Computed values

| Crystal | Symmetry | System | Functional | Remark | Result |
|---|---|---|---|---|---|
| diamond cubic Si | Fd-3m | Ca at an interstitial site (Ca_i), minimum-energy configuration at every charge state | r²SCAN | - | V_rel (q = +1, E_F = VBM) 21.8 Å³; defect relaxation volume in charge state +1 at E_F = E_CBM 19.0 Å³; linear strain dependence of the formation energy under in-plane biaxial tension on (001), defect charge +1, Fermi level pinned at the valence band edge -167 meV/%; strain derivative of the defect formation energy for uniaxial stress along [110] (tensile strain positive), charge state +1, E_F at the VBM, minimum over defect orientations -80 meV/%; strain coefficient of the formation energy (tension positive) for uniaxial loading along [110] with free lateral relaxation, most positive over orientations, charge +1, Fermi level at E_V -77 meV/% |
| reaction PH2Cl(g) → PHCl(g) + H(g) | - | - | B2GP-PLYP-D3(BJ)//ωB97X-D3(BJ) | not checked against measurements | D_0 3.16 eV |
| 4H-SiC | - | O at an interstitial site (O_i), N↑ − N↓ equivalent to 1 μB at q = +1 and 0 μB at q = 0, higher-lying local minimum at q = 0 | HSE06 | from an extrapolated curve; such values missed their lab check | Franck–Condon shift d_FC in charge state +1, from the geometry of charge state 0 1.21 eV; mean number of phonons emitted (Huang–Rhys factor) on relaxing in charge state +1 from the charge 0 geometry 27 |
| Ti(NH)I + H → Ti(NH) + HI reaction with all species adsorbed on N/Ti-terminated TiN(100) | - | - | r²SCAN+rVV10//rev-vdW-DF2 | the same calculation in rev-vdW-DF2 missed its lab check; no saddle, and the path may rise further; the top lies below the separated reactants or products | top of the proposed energy profile, referenced to the individually adsorbed reactants 2.68 eV |
| NiAl | Pm-3m | C trapped at a vacancy of Al, C next to 5 Ni and 1 Al, host Ni displaced off the lattice sites, including the vacancy's formation, C taken from diamond, removed Al referred to the pure element | r²SCAN | not checked against measurements | solution energy without ZPE correction 4.12 eV |
| free pair of neutral silicon and technetium atoms | - | interaction energy as a fraction of the bare internuclear repulsion, lowest state identified | scalar-relativistic r²SCAN | not checked against measurements | interatomic screening function at 0.5 Å separation 0.0658; interatomic screening function at 0.6 Å separation 0.0448; interatomic screening function at 0.7 Å separation 0.0320; interatomic screening function at 0.8 Å separation 0.0232 |
| Cl/a-Al2O3 (bare surface) | - | coverage of 0.90 nm⁻² | r²SCAN+rVV10 | one small patch, and a learned potential made the glass | Q_Bader(adsorbate), net -0.64 e; E_vac(after adsorption) − E_vac(before adsorption) 0.25 eV; modulus of the adsorbate's Hirshfeld-projected spin magnetic moment 0.26 Bohr magnetons |
| gas-phase reaction B(iBu)Cl2 → BHCl2 + Me2C=CH2 | - | - | PBE0-D3(BJ) | - | transition-state imaginary wavenumber (magnitude) 351 1/cm; breaking C-H bond length in the transition state 1.811 Å; breaking B-C bond length in the transition state 1.725 Å; d(B-H) of the forming bond in the transition state 1.230 Å |
| gaseous Fe(triaz)3 | - | triaz: 1,3-diisopropyltriazenido | ωB97M(2)//PBE0-D3(BJ) | a ground state's spin is unsure | energy of the sextet relative to the doublet 95.2 kJ/mol; energy of the quartet relative to the doublet 96.5 kJ/mol |
| bare copper(111) | - | reaction Hf(NO3)4 → HfN4O12* (with its ring open) at a full inhibitor layer of acetic acid (bound by AcOH → C2H3O2* + ½ H2; 6.7 per nm²), less one molecule per cell,, cell footprint 1.48 nm² | r²SCAN+rVV10 | the inhibitors move aside, over an unknown barrier | transition-state N–O distance (reacting atoms) 1.71 Å; transition-state N–Cu distance (reacting atoms) 2.03 Å; transition-state O–Cu distance (reacting atoms) 2.02 Å |
| quartz (SiO2) | P3221 | B–vacancy complex (B_Si–V_O), charge 0, spin 1/2, about C1 symmetry, nucleus: Si with 3 O at 1.62 to 1.63 Å, with the most spin | DD-PBE0 on HSE06 geometries | - | net unpaired spin inside the atomic Voronoi polyhedron 0.713 electrons |
| Ir | Fm-3m | under uniaxial tension along [110], all other stress components relaxed | r²SCAN | past the first instability in r2SCAN | shortest interatomic distance d(Ir–Ir) at the highest stress for pairs that were neighbours before straining 2.68 Å; length of the longest original Ir–Ir bond at the stress maximum 2.99 Å |
| Ta(NMe2)5 adsorbed on amorphous Si3N4 with 4.3 NH2 and 4.3 NH per nm² | - | coverage 0.86 per nm², intact | RPBE-D3//r²SCAN+rVV10 | not checked against measurements; one small patch, and a learned potential made the glass; the surface is metastable, as it has a lower form | ΔE_ads (negative means binding) -1.04 eV |
| wurtzite Al0.67Sc0.33N alloyed with Ca at 2.08% of the metal sites and O at 2.08% of the non-metal sites | - | fully relaxed, single Al31Sc16CaN47O SQS | r²SCAN | not checked against measurements | a 3.280 Å; c-axis lattice parameter 5.008 Å |
| low-density amorphous InGaZnO4 (5.53 g/cm³) | - | O atom (bonded to 3 In and 1 Zn; 3.19 Å from the defect) at interstitial H (charge -1; as a hydroxyl; nearest metals Zn at 2.4 Å, In at 2.5 Å, In at 2.5 Å, In at 2.6 Å and Ga at 2.9 Å) | LAK on r²SCAN geometries | such values missed their lab check; a learned potential made the glass; it may ionize in a larger cell; metals trap two of the electrons, and in HSE06 such forms are almost never as stable as charge +1 | NQCC C_Q for ¹⁷O -2.16 MHz |
| an isolated pair of neutral F and Cl atoms | - | lowest electronic state found, relative to the separate atoms | scalar-relativistic ωB97M-V | not checked against measurements | two-body interaction energy at 0.1 Å separation 11322.4 eV; two-body interaction energy at 0.125 Å separation 7950.4 eV; two-body interaction energy at 0.15 Å separation 5870.6 eV; two-body interaction energy at 0.2 Å separation 3478.7 eV; two-body interaction energy at 0.25 Å separation 2192.6 eV; two-body interaction energy at 0.3 Å separation 1451.3 eV |
| CF3⁺ + NF2⁻ channel in the electron-impact ion-pair dissociation of gas-phase CF3NF2 | - | parent molecule: pentafluoromethylamine | ωB97M-V//ωB97X-D3(BJ) | not checked against measurements | thermochemical threshold at 0 K 10.56 eV |
| S(O)2(OH)(OOH) + Si(OH)2(GeH3)2 reaction yielding H2SO4 + Si(OH)2(GeH3)(OGeH3) in water | - | in pure water, 1 M undissociated molecules, continuum solvation only | r²SCAN-D4/SMD//B3LYP-D4 | checked against only a few measurements | Gibbs free energy of reaction at 25 °C -476.5 kJ mol⁻¹ |
| gaseous VCp⁻ | - | sextet, anion of: (cyclopentadienyl)vanadium | ωB97M-V//ωB97X-D3(BJ) | a ground state's spin is unsure | relative electronic energy of the quartet state (sextet = 0) -0.10 eV |
| AlN(0001) with 0.75 ML NH2 + 0.25 ML NH3 on the surface Al atoms | - | reaction N-H* + Hf(NMe2)4 → N-Hf(NMe2)3* + HNMe2 (Hf(NMe2)4 = tetrakis(dimethylamido)hafnium), 1.00 nm² supercell, gas pressure 10 Pa | transition-state theory on ωB97M-V//r²SCAN+rVV10 | r2SCAN+rVV10 missed its lab check on sticking probabilities; crowded by its periodic images; includes a surface proton's move; the polar slab has an unscreened field | log10 of the net turnover frequency in s⁻¹ at 150 °C, neglecting competing reactions -2.8; log10 of the net turnover frequency in s⁻¹ at 250 °C, neglecting competing reactions -3.2; log10 of the net turnover frequency in s⁻¹ at 350 °C, neglecting competing reactions -3.5; log10 of the net turnover frequency in s⁻¹ at 450 °C, neglecting competing reactions -3.7 |
| aqueous reaction H2O2 + H14Si9 (SMILES [SiH2]1[SiH]2[SiH2][SiH]3[SiH2][SiH]1[SiH2][SiH]3[SiH2]2) → H2O + H14OSi9 (SMILES O1[SiH]2[SiH2][SiH]3[SiH2][SiH]1[SiH2][SiH]([SiH2]2)[SiH2]3) | - | in pure water, 1 M undissociated molecules, continuum solvation only | ωB97M-V/SMD//B3LYP-D4 | checked against only a few measurements | Gibbs free energy of reaction at 25 °C -470.1 kJ mol⁻¹; electronic energy change of the reaction -486.1 kJ mol⁻¹ |
| wurtzite ZnO with Si on 2.08% of the cation sites and compensating vacancies on 2.08% of the cation sites | - | stress-free, one quasi-random Zn46SiO48 cell | PBEsol | not checked against measurements | k_t^2 6.8 % |
| amorphous indium gallium zinc oxide with an atomic ratio of In:Ga:Zn = 3:1:1 | - | O atom (bonded to 2 In, 1 Ga and 1 Zn; 3.93 Å from the defect) at interstitial H (charge -1; as H on metal; nearest metals In at 1.8 Å, In at 2.2 Å, Ga at 2.9 Å, In at 3.0 Å and Zn at 3.7 Å) | r²SCAN | such values missed their lab check; a learned potential made the glass; usually not the lowest form at this charge; includes a lasting rearrangement of the glass | NQCC C_Q for ¹⁷O -2.07 MHz; quadrupolar asymmetry 0.85 |
| ZnTe | F-43m | perfect screw dislocation, Burgers vector 1/2⟨110⟩, line along ⟨110⟩, core structure: shuffle set, in the middle of a six-membered ring, dipole array with cores 21 Å apart | HSE06 on r²SCAN geometries | the same calculation in r2SCAN missed its lab check | dislocation core energy difference from the r2SCAN lowest-energy core reconstruction 0.011 eV/Å |